Computed values

Calculations on GdIr3C (space group Pm-3m) with HSE06 yield a magnetic moment of 1.36 μB/atom.

With r2SCAN, we obtain for AlCoNiTa (space group P3m1, no. 156) (periodic 3/3 multilayer) a K<sub>0</sub> of 207 GPa.

With HSE06, we obtain for a sheet of PbZnSe2 (remark: doubtful: it includes the strain energy of another functional's geometry) a formation energy from the elements of -0.50 eV/atom.

Calculations on MoTe2F (space group R-3m) with r2SCAN (remark: doubtful: the cell's symmetry or starting geometry may have kept it from a lower structure) yield an electronic DOS in a window of about ±0.4 eV centered on the Fermi energy of 0.516 states/eV per atom.